First-principles data

HSE06 gives a (0001) thin film of Mn₂Bi₃ (ca. 9 Å thick) a density of states within about 0.2 eV of the Fermi energy of 0.458 states/eV per atom, a spin polarisation in the vicinity of the Fermi level of 2.41 % and a largest on-site spin moment of 4.437 μB.
PBEsol predicts that a (110)-oriented FeCo₅Ga₄ surface (P4/mmm) (film thickness 6.0 Å) has a density of states within about 0.2 eV of the Fermi energy of 0.845 states/eV per atom, a spin polarisation in the vicinity of the Fermi level of -26.35 % and a largest on-site spin moment of 2.860 μB.
EV93 gives a (100) thin film of Ti₂Al₃ (around 8 Å thick, {110} surface in the parent cubic setting, substitutional Ge on the outermost Al sites) a density of states within about 0.2 eV of the Fermi energy of 0.754 states/eV per atom.
r²SCAN predicts that ScZrGe (P4/nmm) has a density of states within about 0.2 eV of the Fermi energy of 0.586 states/eV per atom.
r²SCAN predicts that a (010)-oriented Co₃NiCu₃ surface (Imm2) (film thickness 3.5 Å) has a density of states within about 0.2 eV of the Fermi energy of 0.593 states/eV per atom, a spin polarisation in the vicinity of the Fermi level of -47.19 % and a largest on-site spin moment of 2.062 μB.
PBEsol predicts that the (100) surface of EuRh2Ge2 (I4/mmm) (8.2 Å film) has a density of states within about 0.2 eV of the Fermi energy of 1.261 states/eV per atom, a spin polarisation in the vicinity of the Fermi level of 67.58 % and a largest on-site spin moment of 6.842 μB.
TM gives a (001)-oriented YbPtGe surface (Pnma) (film thickness 7.4 Å) a density of states within about 0.2 eV of the Fermi energy of 0.760 states/eV per atom.
PBEsol gives the (100) surface of PdAu2Al6 (Immm) (4.2 Å film) a density of states within about 0.2 eV of the Fermi energy of 0.562 states/eV per atom.
optB88-vdW predicts that a (11-20)-oriented Ti₂GaC surface (R3m) (film thickness 9.1 Å) has a density of states within about 0.2 eV of the Fermi energy of 0.741 states/eV per atom.
PBEsol gives Fe5Ir (Cmmm) a density of states within about 0.2 eV of the Fermi energy of 0.924 states/eV per atom, a spin polarisation in the vicinity of the Fermi level of 22.27 %, a GH of 96.07 GPa, a Hill-averaged Young's modulus of 249.6 GPa, a largest on-site spin moment of 2.535 μB and a VRH Poisson's ratio of 0.299.
HSE06 predicts that Hf2Co2In (P4/mbm) has a density of states within about 0.2 eV of the Fermi energy of 0.402 states/eV per atom.
r²SCAN+SOC predicts that a (001)-oriented Pt₃Sn₄ surface (C2/m) (film thickness 10.8 Å) has a density of states within about 0.2 eV of the Fermi energy of 0.475 states/eV per atom.
HSE12 gives a (11-20)-oriented NiAg₂Al₅ surface (R3m) (film thickness 4.3 Å) (remark: doubtful: the cells may differ in a second way, such as a distortion that only some of them made, so their differences needn't come from the stated change) a density of states within about 0.2 eV of the Fermi energy of 0.242 states/eV per atom.
HISS gives a (10-10) film of TaW6 (about 10 Å thick ({541} on the underlying cubic axes), with Mo for the outermost W) a density of states within about 0.2 eV of the Fermi energy of 0.414 states/eV per atom.
HSE12s gives a (10-10)-oriented Sr₂Mg₆Zn₃ surface (P-62m) (film thickness 22.1 Å) (remark: doubtful) a density of states within about 0.2 eV of the Fermi energy of 0.531 states/eV per atom.
PBEsol gives a (10-11)-oriented PdAu₂ surface (R-3m) (film thickness 13.5 Å) (remark: doubtful) a density of states within about 0.2 eV of the Fermi energy of 0.495 states/eV per atom.